bare Cu(111) substrate, ordered monolayer of the carboxylic acid C12H22O2 (R-COOH → RCOO* + ½ H2, R = undec-10-enyl), coverage 4.55 molecules nm⁻², 1 per surface cell by rev-vdW-DF2 → number of gauche bonds in the tails 0 per cell, mean number of bonds to the surface 2 per molecule, mean bond length from the molecule's O to the surface's Cu 1.99 Å
bare α-Al2O3(0001), ordered monolayer of the alcohol C8H18O (R-OH → RO* + H*, R = octyl, H* on a surface anion), 2.56 molecules per nm², 1 per cell by rev-vdW-DF2 → number of gauche bonds in the tails 0 per cell, mean number of bonds to the surface 1 per molecule, bond length from the molecule's O to the surface's Al 1.72 Å